Calculated properties

Calculations on Sn on Ti's site in anatase TiO2 (I41/amd) (net spin 1 μB at charge +1 and 0 μB at charge 0) with DD-r2SCAN yield a ΔQ (+1/0) of 2.39 amu^½ Å and a largest atomic displacement between the +1 and 0 charge states of 0.18 Å. Calculations on an O atom (bonded to 1 Ga and 3 Zn; 2.97 Å from the defect) at an O vacancy holding two H (charge +2; as one H on metal and a hydroxyl; the missing O was bonded to 1 Ga and 3 Zn; nearest metals Ga at 1.8 Å, Zn at 1.9 Å, Zn at 2.5 Å, Ga at 3.2 Å and Zn at 3.2 Å) in Ga-Zn-O in the amorphous phase (Ga:Zn at. ratio 1:5) with HSE06 on r2SCAN geometries (remark: such values missed their lab check; a learned potential made the glass) yield a nuclear quadrupole coupling constant C_Q of ¹⁷O of 3.91 MHz. With LC-ωPBE-D3(BJ)/SMD//B3LYP-D4, we obtain for the aqueous cleavage of the Si-N bond of SiF3-NHSiH3 (a cluster model of silicon nitride) by H2F3⁻ (3 further explicit waters, etchant at 1 mol/L, a second alternative to the lowest path found, associative path) (remark: this method missed its lab check; rough, as a constrained structure stands in for a saddle; ωB97M-V's Si-N barriers are far below those from measured etch rates) a ΔG‡ at 25 °C (maximum rise in G from the reactants or any prior minimum) of 44.3 kJ/mol. Calculations on a Ta atom (in Cl3H2NTa; bonded to N and 3 Cl, and to 2 O of the surface) of the adsorbed product of the step O-TaCl4* + NH3 → O-TaCl3(NH2)* + HCl (earlier: TaCl5 binds at O-H and loses Cl as HCl) on low-cristobalite SiO2 (101) facet terminated by single silanols at 4.9/nm² (surface coverage 0.61 nm⁻²) with HSE06 ΔSCF on r2SCAN+rVV10 geometries (remark: its lab check passed, but had no case like this; its calibration, in a metal, may not carry over; the product may have lower forms; less sure for a transition metal in a compound) yield a Ta 4f7/2 core-level binding energy (CLBE, from the surface's pre-adsorption vacuum level, aligned to one measured peak) of 32.74 eV. With DFT (r2SCAN), we obtain for a Si-on-Hf antisite paired with a F-for-O substitution (Si_Hf–F_O) in hafnon (HfSiO4) (charge 0, C1 symmetry, atom: the defect's F, with 1 Si and 1 Hf as neighbours) a largest eigenvalue of the on-site force-constant matrix (all other atoms held fixed) of 30.8 eV/Å², an on-site IFC (intermediate axis, other atoms fixed) of 6.32 eV/Å² and a lowest eigenvalue of the single-atom Hessian (all other atoms frozen) of 3.27 eV/Å². Calculations on a bilayer of H-MoSTe (S-Mo-Te from the bottom) in AbA BcB stacking (sites lettered from the bottom, anions in capitals) with DFT (LDA) (remark: not checked against measurements; rough, as the gap is nearly or fully closed) yield an interlayer distance between facing atomic planes of 3.013 Å, a change in electrostatic potential from the bottom vacuum to the top vacuum of 2433.3 mV, an interlayer shear frequency ω_S in the rigid-layer model of 23.6 1/cm and an out-of-plane rigid-layer mode frequency of 32.5 1/cm. Calculations on the Ti_Al + N_i defect complex in tetragonal CuAl2 (I4/mcm) (θ-type cell of 96 sites, r = 3.74 Å, 1 common host neighbour, 4 Al around N) with DFT (r2SCAN) yield a closest N-Al contact of 1.88 Å. With PBE0-D3(BJ)//ωB97X-D3(BJ), we obtain for the gas-phase protolysis Ir(hfac)(CO)2 + HCl → IrCl(CO)2 + Hhfac (Hhfac: hexafluoroacetylacetone (enol), hfac: hexafluoroacetylacetonate) (remark: the same calculation in ωB97M-V missed its lab check on activation energies; the saddle lies below the separated products) an enthalpy barrier at 298 K with respect to the free reactants on the singlet potential energy surface of 73.8 kJ/mol. Calculations on o-ZrO2 (Pca2_1) anion-doped with S on 1.56% of the anion sublattice (mechanically free Zr32O63S cell, single-domain switching, spacer layers turning polar and polar layers nonpolar) with DFT (r2SCAN) (remark: not checked against measurements) yield a reaction energy of polarization switching, E_final − E_initial, without dopant rearrangement of 18.6 meV per formula unit and a P_s along c (ΔP/2) of 50.5 μC cm⁻². Calculations on the aqueous cleavage of the Si-As bond of SiH2(OH)-AsH2 (a cluster model of arsenic-doped silicon) by HF with H3O⁺ (3 additional explicit water molecules, 1 M preassociated etchant, associative pathway) with ωB97M-V/SMD//B3LYP-D4 (remark: this method missed its lab check) yield a ΔG‡ at 25 °C (maximum rise in G from the reactants or any prior minimum) of 53.1 kJ/mol and a log10 of the per-bond transition state theory rate in s⁻¹ at 25 °C with 1 M preformed etchant complex of 3.5. With r2SCAN+rVV10//rev-vdW-DF2, we obtain for adsorbed HCO on Mo(110) with preadsorbed CO at 12.5 per nm² (cell cross-section 1.12 nm^2) (remark: the same calculation in rev-vdW-DF2 missed its lab check on clean surfaces) a formation energy taking CH4(g), H2O(g) and H2(g) as reference states of 1.33 eV and a change in adsorption energy relative to the clean surface (positive = weaker binding) of 1.08 eV. Calculations on a slab model of the orthorhombic Pbcn Hf0.5Zr0.5O2 (110) surface (free-standing, 4 cation layers) (indices based on a 5.0 × 5.7 × 5.2 Å unit cell, layered Hf/Zr ordering, 3 adsorbed H2O per face, 39 Å² surface cell) with LDA on r2SCAN+rVV10 geometries (remark: not checked against measurements; it may have no barrier to the lower form; only metastable) yield an energy measured from the monoclinic (P21/c) bulk and a reservoir of free H2O at 0 K of 7.8 meV per cation. With a mean-field microkinetic model on optB88-vdW//rev-vdW-DF2 (worse than guessing on published processes), we obtain for thermal Pt ALD on a Pt(111) surface with CpPtMe3 as precursor and O3 as co-reactant (doses: 10 Pa for 2 s then 100 Pa for 10 s, with 5 s purges) (remark: this model missed its lab check; the precursor already loosens a ligand as it lands; the model has no sink for the precursor's carbon, so any that stays limits growth; saturation is unsure, as dense layers rebuild the surface; no growth of Pt, with solid PtO2 favoured; that may be false, as this functional puts deposition too far uphill) a net number of Pt atoms deposited per unit area per cycle at 100 °C of 0.078 atoms/nm². With RPBE, we obtain for titanium at the (001) twist boundary (Σ5) of fcc aluminum (number of solute atoms per unit GB area = 1.25 nm⁻²) (remark: the same calculation in r2SCAN missed its lab check) a segregation energy at the most favorable segregation site, referenced to the lowest-energy bulk Al site (negative means segregation is favorable) of -0.22 eV. With HSE06 (relaxed in HSE06), we obtain for self-trapped holes (a peroxide at charge +2) in amorphous In-Zn oxide (In:Zn = 5:1) (on atoms within a few Å of an O site at the top of the valence band, originally bonded to Zn at 1.94 Å, In at 2.08 Å, In at 2.11 Å, Zn at 2.18 Å) (remark: a learned potential made the glass; not checked against measurements, and a related check on crystals missed; one site in one model) an effective electron correlation energy (U) of -2.69 eV. Calculations on the ligand transfer F* + B(CH3)3 → CH3* + BF(CH3)2, which hands CH3 to a top Hf atom (originally bonded to 6 F) on amorphous form of HfF4 (1.39 nm^2 surface supercell) with transition-state theory on RPBE//r2SCAN+rVV10 (remark: r2SCAN+rVV10 missed its lab check on barriers; a lower path may exist; one site of one small amorphous model) yield a log10 r (r in s⁻¹ per free site) from the gas phase at 1 Torr, 150 °C of -17.0, a log10 r (r in s⁻¹ per free site) from the gas phase at 1 Torr, 250 °C of -13.9 and a log10 r (r in s⁻¹ per free site) from the gas phase at 1 Torr, 350 °C of -11.8. With PBEsol + non-self-consistent spin-orbit coupling on rescaled r2SCAN geometries, we obtain for a freestanding 0.69-nm-thick (111)-oriented thin film of cubic AuAl2 (Fm-3m) (slab of 6 atomic planes cleaved to leave Al 0.87 Å above the underlying Au plane on each face, conduction along [1-21] at 300 K) (remark: not checked against measurements) a ballistic-limit G/W of 7.07 G₀/nm, a ballistic conductance normalised to cross-sectional area of 0.791 ×10¹⁵ S/m², a ballistic conductance per area normalized to the bulk value of 1.14 and a conductivity ratio σ/σ_bulk assuming equal, constant relaxation times of 0.794. With r2SCAN+rVV10, we obtain for the reaction Fe(hfac)3* → Fe vacancy + Fe(hfac)3(g) at a top Fe atom (originally bonded to 5 F) on FeF3(01-12) at its fivefold site (1.33 nm^2 surface supercell) (remark: not checked against measurements; a state may be metastable; another spin state is close in energy; crowded by its periodic images) an etch product desorption energy of 2.77 eV. With HISS, we obtain for substitutional W (W_C) in diamond (C) (net spin moment: 1 μB for charge -1, 0 μB for charge -2, metastable defect configuration for charge -1) (remark: such values missed their lab check) a Franck–Condon relaxation energy in charge state -1 after a vertical transition from charge state -2 of 0.39 eV, a mean number of phonons emitted (Huang–Rhys factor) on relaxing in charge state -1 from the charge -2 geometry of 11, an effective phonon energy ħΩ in charge state -1, along the -1/-2 configuration coordinate of 35 meV, a Franck–Condon relaxation energy in charge state -2 after a vertical transition from charge state -1 of 0.44 eV, a mean number of phonons emitted (Huang–Rhys factor) on relaxing in charge state -2 from the charge -1 geometry of 13 and an effective phonon energy ħΩ in charge state -2, along the -1/-2 configuration coordinate of 35 meV. Calculations on an H atom (of a hydroxyl; nearest O at 0.996 and 1.73 Å; its O has Ga at 1.84 Å (which has 4 O), Ga at 1.88 Å (4 O)) at interstitial H (charge -1; as a hydroxyl; nearest metals Ga at 2.4 Å, Ga at 2.5 Å, Zn at 2.8 Å, Ga at 2.8 Å and Zn at 3.3 Å) in Ga-Zn-O in the amorphous phase (Ga:Zn at. ratio 1:2) with DFT (r2SCAN) (remark: such values missed their lab check, which had only other elements; a learned potential made the glass; it may ionize in a larger cell; metals trap two of the electrons, and in HSE06 such forms are almost never as stable as charge +1; includes a lasting rearrangement of the glass) yield a ²H quadrupolar coupling constant (C_Q) of 0.205 MHz and an asymmetry parameter η of the electric field gradient tensor of 0.10. Calculations on Ta diffusing by the vacancy mechanism in cubic RuSi (Pm-3m) (at a Si lattice site with a paired Si vacancy, rich limits bounded by the pure elements or by spontaneously forming vacancies, no competing compounds included) with RPBE on r2SCAN geometries (remark: the same calculation in r2SCAN missed its lab check; may not be converged with the cell's size; diffusion in real samples may be far faster) yield a Q with thermal equilibrium vacancies (Ru-rich limit) of 3.75 eV and a Q with thermal equilibrium vacancies (Si-rich limit) of 4.22 eV. With ωB97M-V//ωB97X-D3(BJ), we obtain for the gas-phase protolysis ReF6 + H2O2 → Re(OOH)F5 + HF (remark: this method missed its lab check on activation energies; strong spin-orbit coupling is left out) a H(TS) − H(separated reactants) at 298 K on the doublet (S = 1/2) surface of 54.9 kJ/mol. Calculations on an H atom (neighbours Zn at 1.68 Å (which has 3 O), Zn at 1.73 Å (3 O), In at 2.42 Å (5 O); nearest O at 2.99 and 3.04 Å) at an O vacancy holding one H (charge +1; as H on metal; the missing O was bonded to 1 In and 2 Zn; nearest metals Zn at 1.7 Å, Zn at 1.9 Å, In at 2.2 Å, Zn at 3.3 Å and Zn at 3.5 Å) in In-Zn-O in the amorphous phase (In:Zn at. ratio 1:1) with DFT (r2SCAN) (remark: such values missed their lab check, which had only other elements; a learned potential made the glass) yield a ²H quadrupolar coupling constant (C_Q) of 0.057 MHz and an asymmetry parameter η of the electric field gradient tensor of 0.55. With LAK on r2SCAN geometries, we obtain for an O atom (bonded to 1 In and 3 Zn; 2.75 Å from the defect) (the lower in coupling of 2 such) at an O vacancy holding two H (charge 0; as two H on metals; the missing O was bonded to 4 Zn; nearest metals Zn at 1.9 Å, Zn at 1.9 Å, Zn at 2.3 Å, Zn at 2.4 Å and Zn at 3.1 Å) in In-Zn-O in the amorphous phase (In:Zn at. ratio 1:5) (remark: such values missed their lab check; a learned potential made the glass) a nuclear quadrupole coupling constant C_Q of ¹⁷O of -2.28 MHz. With hybrid DFT (HSE06), we obtain for a C dangling bond (backed by three C) with added H near the interface of SiO2 on diamond(111) (0.9 Å into the diamond from interface 1) (remark: one site in one model) a total spin magnetization in charge state 0 of 0.00 μB. Calculations on a Li-for-Zn substitution paired with an Al-for-Zn substitution (Li_Zn–Al_Zn) in monoclinic InGaZnO4 (P2/m) (cation-ordered structure, total magnetic moment 1 μB for q = +1 and 0 μB for q = 0) with hybrid DFT (HSE06) (remark: such values missed their lab check) yield an effective phonon energy ħΩ in charge state +1, along the +1/0 configuration coordinate of 23 meV, a Franck–Condon relaxation energy in charge state 0 after a vertical transition from charge state +1 of 1.45 eV, a mean number of phonons emitted (Huang–Rhys factor) on relaxing in charge state 0 from the charge +1 geometry of 43, an effective phonon energy ħΩ in charge state 0, along the +1/0 configuration coordinate of 31 meV and a full width at half maximum of the emission band at 0 K for electron capture at charge +1 of 0.47 eV. Calculations on the reaction Si-CH3 + H2S → Si-SH + CH4 of one molecule with one Si-CH3 bond in hydrogenated amorphous silicon-carbon alloy (a-SiC:H) with 42 at.% H (model composition Si40C44H60) (1.89 Å bond (low-product choice), Si attacked with 4 C neighbours, leaving C with 3 H and 1 Si neighbours at 104°, 109° and 122° to the bond) with PBE0-D3(BJ) on r2SCAN+rVV10 geometries (remark: the glass is a bond-switching model; the highest of 2 saddles) yield a calculated Γ-point band gap of the cell at the transition state of 3.91 eV. With binary-encounter-Bethe (BEB) theory on Hartree-Fock orbitals with an ωB97M-V threshold, we obtain for gaseous ZnEt(NiPr2) (name: (diisopropylamido)(ethyl)zinc) (remark: this method missed its lab check) a peak total electron-impact ionisation cross-section of 26.4 Å². With PBEsol on HSE06 geometries, we obtain for Rh on Zn's site in wurtzite ZnO (P63mc) (charge +1, spin 1, about C3v symmetry, nucleus: O with 3 Zn at 1.98 Å and 1 Rh at 2.08 Å, 2.08 Å from the atom with the most spin) a ¹⁷O isotropic hyperfine coupling constant of -0.15 MHz, a ¹⁷O anisotropic HFCC A_aniso (A∥ = A_iso + 2A_aniso) of 0.61 MHz, a ¹⁷O nuclear quadrupole coupling e²Qq/h of -2.31 MHz and a local spin population from Voronoi analysis of -0.015 electrons. With LAK on r2SCAN geometries, we obtain for an O atom (bonded to 3 In; to 3 In and 1 Zn without the defect; 2.42 Å from the defect) at an O vacancy (charge +2; the missing O was bonded to 3 In and 1 Zn; nearest metals In at 2.2 Å, In at 2.4 Å, In at 2.4 Å, Zn at 2.9 Å and Ga at 3.5 Å) in a-InGaZnO (In:Ga:Zn = 2:1:1) (remark: such values missed their lab check; a learned potential made the glass; includes a lasting rearrangement of the glass) a nuclear quadrupole coupling constant C_Q of ¹⁷O of 5.63 MHz. With DFT (r2SCAN), we obtain for substitutional zinc (Zn_Al) near the interface in an amorphous Al2O3-on-InGaZnO4 stack, both layers amorphous (0.0 Å from interface 1 in a-InGaZnO4, coordinated by 5 O) (remark: one site in one model; a metastable level in HSE06; the glass itself may hold the carrier; the same calculation in HSE06 missed its lab check) a Fermi level above the amorphous InGaZnO4 VBM at which charge states 0 and -1 have equal formation energy of 0.62 eV. Calculations on a Ti-for-Os substitution (Ti_Os) in cubic OsAl (Pm-3m) (chemical potentials bounded by the elemental phases or spontaneous vacancy formation, competing compounds not considered) with DFT (r2SCAN) (remark: not checked against measurements) yield a dissolution energy of Ti from bulk Ti (Os-rich) of -0.26 eV and a dissolution energy of Ti from bulk Ti (Al-rich) of -1.14 eV.